With DFT (r2SCAN), we obtain for an H atom (neighbours Zn at 1.59 Å (which has 3 O), In at 1.83 Å (5 O); nearest O at 2.53 and 2.58 Å) at interstitial H (charge -1; as H on metal; nearest metals Zn at 1.6 Å, In at 1.8 Å, Zn at 3.0 Å, Ga at 3.2 Å and In at 3.3 Å) in amorphous InGaZnO4 (cooled at 270 K/ps) (remark: such values missed their lab check, which had only other elements; a learned potential made the glass; usually not the lowest form at this charge; includes a lasting rearrangement of the glass) a C_Q (e²qQ/h) of ²H of 0.092 MHz and a quadrupolar asymmetry of 0.14.